Simulation summary

According to revPBE, a (111) film of aluminium (thickness t ≈ 9 Å) has a calculated band gap of 0.00 eV.

At the HSE06@PBE level, a sheet of InGaSeTe (space group #160) (number of layers: 2) shows a calculated band gap of 0.87 eV.

At the PW91 level, the (10-10) surface of TiMoC2 (space group R-3m) (5.3 Å film) shows a calculated band gap of 0.00 eV.

Experimentally, bulk CaO (rocksalt, Fm-3m) has a band gap of 6.9 eV. According to GGA-PBEsol, a (001)-oriented B1 calcia surface (film thickness 14.3 Å) has a calculated band gap of 3.06 eV.